DFT results

1. Ba2PdRhO6 in C2/m: r2SCAN meta-GGA ΔH_f -1.71 eV per atom
2. monoclinic MnH₂Te₂ in C2/m: r2SCAN+rVV10 ΔH_f -0.20 eV per atom
3. tetragonal La₂ZnAs₄ in P-4m2: r2SCAN meta-GGA ΔH_f -1.08 eV per atom
4. monoclinic RaSn₂O₂(OH)₂ in P2₁/m: r2SCAN+rVV10 ΔH_f -1.73 eV per atom
5. monoclinic Ag₇Au₄Sb in C2/m: r2SCAN meta-GGA ΔH_f -0.03 eV per atom
6. tetragonal ThMgSn in I4/mmm: r2SCAN meta-GGA ΔH_f -0.53 eV per atom
7. monoclinic Rb₂BaZn₂Se₄ in C2/m: r2SCAN+rVV10 ΔH_f -1.37 eV per atom
8. monoclinic Cs₆InP₃ in P2₁/m: r2SCAN+rVV10 ΔH_f -0.52 eV per atom
9. monoclinic U₂SnS₆ in C2/m: r2SCAN+rVV10 ΔH_f -1.22 eV per atom
10. orthorhombic Sr₃AuSi₂ in Pnma: r2SCAN meta-GGA ΔH_f -0.54 eV per atom
11. tetragonal Ca₂NiO₃Br in P4/nmm: r2SCAN+U+rVV10 ΔH_f -2.25 eV per atom
12. cubic BaSrYSbO₆ in F-43m: r2SCAN meta-GGA ΔH_f -2.92 eV per atom
13. Li4Gd3Pb4 in Immm: r2SCAN meta-GGA ΔH_f -0.59 eV per atom
14. tetragonal FrRb₂SiF₇ in P4/mbm: r2SCAN meta-GGA ΔH_f -3.31 eV per atom
15. tetragonal BaMgZnSi₂ in I-4m2: r2SCAN meta-GGA ΔH_f -0.37 eV per atom
16. hexagonal Ti₅In in P-62m: r2SCAN meta-GGA ΔH_f -0.08 eV per atom
17. spinel CdAl₂Se₄: r2SCAN meta-GGA ΔH_f -0.92 eV per atom
18. tetragonal Ni₅ZnTe in P4/mmm: r2SCAN meta-GGA ΔH_f -0.06 eV per atom
19. tetragonal WMn₄Al₃ in P4/mmm: r2SCAN meta-GGA ΔH_f -0.15 eV per atom
20. BaSi6 in Cmcm: r2SCAN meta-GGA ΔH_f -0.09 eV per atom
21. rhombohedral ScPuO₄ in R-3m: r2SCAN+U ΔH_f -3.39 eV per atom
22. tetragonal Zr₂PdGe₂ in P4/mbm: r2SCAN meta-GGA ΔH_f -0.83 eV per atom
23. trigonal YScAu₂Si₂ in P3m1: r2SCAN meta-GGA ΔH_f -0.85 eV per atom
24. orthorhombic RbEr₂Cu₃Se₅ in Cmcm: r2SCAN meta-GGA ΔH_f -1.31 eV per atom